Calculations on the sublimation 1/2 Ga2(C8H15N2)2(Et)4(s) → GaC12H25N2(g) (C8H15N2 has SMILES CCC(C)N=C1CCC[N-]1) (molecular crystal, SG P21/c, 2 f.u./primitive cell, hypothetical packing modeled on the Al analog) with r2SCAN-D4//rev-vdW-DF2 (remark: the same calculation in rev-vdW-DF2 missed its lab check on differences between like compounds) yield a static sublimation energy (no vibrations) of 120.1 kJ/mol and a sublimation enthalpy at 298 K of 114.6 kJ/mol.
Calculations on the reaction O-H* + Si(nPr)(OMe)3 → O-Si(nPr)(OMe)2* + MeOH (Si(nPr)(OMe)3 = trimethoxy(propyl)silane) on a-Ta2O5 with a surface OH coverage of 4.7 per nm² (10 Pa gas pressure, 1.27 nm² cell) with transition-state theory on HSE06-D3(BJ)//r2SCAN+rVV10 (remark: r2SCAN+rVV10 missed its lab check on sticking probabilities; one patch of a glass that a learned potential made; other bonds change too; the saddle may be that of another motion; the slab has a lower form) yield a log10 of the reverse rate constant in s⁻¹ (250 °C) of -3.9.
Calculations on adsorbed Si2H6 on a dried amorphous SiO2 surface having strained, exposed Si atoms and 1.4 free OH groups per nm² (0.69 intact molecules per nm²) with HSE06-D3//r2SCAN+rVV10 (remark: the same calculation in r2SCAN+rVV10 missed its lab check; one small patch, and a learned potential made the glass; the surface is metastable, as it has a lower form; at best metastable, as a reacted form is lower in r2SCAN+rVV10) yield an adsorption energy (negative if bound) of -0.66 eV.
Calculations on Sr(Zr) substitutional point defect at the 180° domain wall with (010) wall plane in FE orthorhombic Pca2_1 ZrO2 (tetragonal mode preserved across the wall, polar layers in registry, charge state -2, defect at (0, 0, 0) in the nonpolar parent cell, one defect per 54 Å² of wall) with PBEsol on r2SCAN+rVV10 geometries (remark: not checked against measurements; the periodic cell distorts the wall's potential step; uncorrected for its images' field, which can attract the wall) yield a size of its energy difference between the two domains of 0.000 eV.